Calculated properties

| compound | space group | method | result |
|---|---|---|---|
| Pd5Cu6Au | Immm | r2SCAN meta-GGA | mean Bader basin volume V_Bader of Pd 15.6 Å³; mean Bader basin volume V_Bader of Cu 10.8 Å³; mean Bader basin volume V_Bader of Au 17.6 Å³ |
| TlAg2RuCl8 | P2/m | r²SCAN+rVV10 | mean Bader basin volume V_Bader of Tl 19.7 Å³; mean Bader basin volume V_Bader of Ag 18.6 Å³; mean Bader basin volume V_Bader of Ru 13.3 Å³; mean Bader basin volume V_Bader of Cl 26.5 Å³ |
| Pt3Si | P21/m | r2SCAN meta-GGA | mean Bader basin volume V_Bader of Pt 17.4 Å³; mean Bader basin volume V_Bader of Si 7.7 Å³ |
| RbNaTaBr6 | P-31c | r²SCAN+rVV10 | mean Bader basin volume V_Bader of Rb 29.4 Å³; mean Bader basin volume V_Bader of Na 9.5 Å³; mean Bader basin volume V_Bader of Ta 13.6 Å³; mean Bader basin volume V_Bader of Br 41.8 Å³ |
| Cs4AgAu3 | Pmm2 | r2SCAN meta-GGA | mean Bader basin volume V_Bader of Cs 41.6 Å³; mean Bader basin volume V_Bader of Ag 38.8 Å³; mean Bader basin volume V_Bader of Au 40.5 Å³ |
| ScPdZn3 | Pm-3m | r2SCAN meta-GGA | mean Bader basin volume V_Bader of Sc 11.4 Å³; mean Bader basin volume V_Bader of Pd 19.9 Å³; mean Bader basin volume V_Bader of Zn 16.3 Å³ |
| Li2PmTbTe4 | P2/m | r²SCAN+rVV10 | mean Bader basin volume V_Bader of Li 4.3 Å³; mean Bader basin volume V_Bader of Pm 20.2 Å³; mean Bader basin volume V_Bader of Tb 18.2 Å³; mean Bader basin volume V_Bader of Te 46.4 Å³ |
| Zr3Ag | Imm2 | r2SCAN meta-GGA | mean Bader basin volume V_Bader of Zr 20.7 Å³; mean Bader basin volume V_Bader of Ag 24.6 Å³ |
| C13H11N3O | P-1 | r²SCAN+rVV10 | mean Bader basin volume V_Bader of C 9.5 Å³; mean Bader basin volume V_Bader of H 6.0 Å³; mean Bader basin volume V_Bader of O 17.6 Å³; mean Bader basin volume V_Bader of N 17.3 Å³ |
| Rb2CuBrF6 | I4/mmm | r2SCAN meta-GGA | mean Bader basin volume V_Bader of Rb 28.1 Å³; mean Bader basin volume V_Bader of Cu 7.9 Å³; mean Bader basin volume V_Bader of Br 24.5 Å³; mean Bader basin volume V_Bader of F 15.5 Å³ |
| In | Fmmm | r2SCAN meta-GGA | mean Bader basin volume V_Bader of In 26.7 Å³ |
| LaRhAl11 | C2/m | r2SCAN meta-GGA | mean Bader basin volume V_Bader of La 22.3 Å³; mean Bader basin volume V_Bader of Rh 31.3 Å³; mean Bader basin volume V_Bader of Al 15.4 Å³ |
| Cs4ThSe4 | C2/m | r²SCAN+rVV10 | mean Bader basin volume V_Bader of Cs 37.6 Å³; mean Bader basin volume V_Bader of Th 23.6 Å³; mean Bader basin volume V_Bader of Se 41.7 Å³ |
| LaTi2Zn9 | R-3m | r2SCAN meta-GGA | mean Bader basin volume V_Bader of La 21.4 Å³; mean Bader basin volume V_Bader of Ti 13.6 Å³; mean Bader basin volume V_Bader of Zn 16.2 Å³ |
| CsHSO4 (caesium hydrogen sulphate) | P21/c | r2SCAN meta-GGA | mean Bader basin volume V_Bader of Cs 36.5 Å³; mean Bader basin volume V_Bader of H 1.4 Å³; mean Bader basin volume V_Bader of S 3.7 Å³; mean Bader basin volume V_Bader of O 18.0 Å³ |
| NbCr2Pt8 | Immm | r2SCAN meta-GGA | mean Bader basin volume V_Bader of Nb 11.2 Å³; mean Bader basin volume V_Bader of Cr 10.2 Å³; mean Bader basin volume V_Bader of Pt 17.8 Å³ |
| Ba4AsP2 | I-42d | r²SCAN+rVV10 | mean Bader basin volume V_Bader of Ba 28.4 Å³; mean Bader basin volume V_Bader of As 41.5 Å³; mean Bader basin volume V_Bader of P 39.6 Å³ |
| MgMn2Pt9 | P4/mmm | r2SCAN meta-GGA | mean Bader basin volume V_Bader of Mg 4.9 Å³; mean Bader basin volume V_Bader of Mn 9.5 Å³; mean Bader basin volume V_Bader of Pt 17.3 Å³ |
| C28H24Cl2CuN16O8 | P-1 | r²SCAN+rVV10 | mean Bader basin volume V_Bader of Cu 9.9 Å³; mean Bader basin volume V_Bader of C 9.7 Å³; mean Bader basin volume V_Bader of O 16.8 Å³; mean Bader basin volume V_Bader of N 13.2 Å³; mean Bader basin volume V_Bader of H 5.7 Å³; mean Bader basin volume V_Bader of Cl 5.4 Å³ |
| BaAlGe3 | Fmm2 | r2SCAN meta-GGA | mean Bader basin volume V_Bader of Ba 25.9 Å³; mean Bader basin volume V_Bader of Al 11.7 Å³; mean Bader basin volume V_Bader of Ge 26.3 Å³ |
| La3Cu4Zn4 | Immm | r2SCAN meta-GGA | mean Bader basin volume V_Bader of La 23.2 Å³; mean Bader basin volume V_Bader of Cu 19.4 Å³; mean Bader basin volume V_Bader of Zn 18.7 Å³ |
| Nd2Ni2Cd | P4/mbm | r2SCAN meta-GGA | mean Bader basin volume V_Bader of Nd 20.7 Å³; mean Bader basin volume V_Bader of Ni 19.6 Å³; mean Bader basin volume V_Bader of Cd 26.2 Å³ |
| Li3SnV4O12 | P1 | r²SCAN+U | mean Bader basin volume V_Bader of Li 3.0 Å³; mean Bader basin volume V_Bader of Sn 9.9 Å³; mean Bader basin volume V_Bader of V 6.9 Å³; mean Bader basin volume V_Bader of O 12.6 Å³ |
| LaRu2AlC | Cmcm | r2SCAN meta-GGA | mean Bader basin volume V_Bader of La 20.0 Å³; mean Bader basin volume V_Bader of Ru 21.8 Å³; mean Bader basin volume V_Bader of Al 8.1 Å³; mean Bader basin volume V_Bader of C 12.1 Å³ |
| LiNd4AgO8 | Cmmm | r2SCAN meta-GGA | mean Bader basin volume V_Bader of Li 3.5 Å³; mean Bader basin volume V_Bader of Ag 15.5 Å³; mean Bader basin volume V_Bader of Nd 16.3 Å³; mean Bader basin volume V_Bader of O 13.9 Å³ |
| Ba2SrAg2 | P4/mbm | r2SCAN meta-GGA | mean Bader basin volume V_Bader of Ba 34.8 Å³; mean Bader basin volume V_Bader of Sr 37.1 Å³; mean Bader basin volume V_Bader of Ag 43.0 Å³ |
| MnPt5 | P4/mmm | r2SCAN meta-GGA | mean Bader basin volume V_Bader of Mn 9.9 Å³; mean Bader basin volume V_Bader of Pt 16.1 Å³ |
| coffinite (uranous silicate) | - | r²SCAN+U | mean Bader basin volume V_Bader of U 15.8 Å³; mean Bader basin volume V_Bader of Si 2.8 Å³; mean Bader basin volume V_Bader of O 14.5 Å³ |
| Tl2TeAt4 | I4/mmm | r²SCAN+rVV10 | mean Bader basin volume V_Bader of Tl 32.7 Å³; mean Bader basin volume V_Bader of Te 41.8 Å³; mean Bader basin volume V_Bader of At 48.8 Å³ |
| ScTiAs2 | R-3m | r2SCAN meta-GGA | mean Bader basin volume V_Bader of Sc 10.9 Å³; mean Bader basin volume V_Bader of Ti 10.6 Å³; mean Bader basin volume V_Bader of As 26.8 Å³ |
| Tl3La3HfSe8 | R-3m | r²SCAN+rVV10 | mean Bader basin volume V_Bader of Tl 32.1 Å³; mean Bader basin volume V_Bader of La 22.3 Å³; mean Bader basin volume V_Bader of Hf 13.8 Å³; mean Bader basin volume V_Bader of Se 36.3 Å³ |
| Ge5AsTe4 | I4/mmm | r²SCAN+rVV10 | mean Bader basin volume V_Bader of Ge 19.5 Å³; mean Bader basin volume V_Bader of As 25.2 Å³; mean Bader basin volume V_Bader of Te 31.2 Å³ |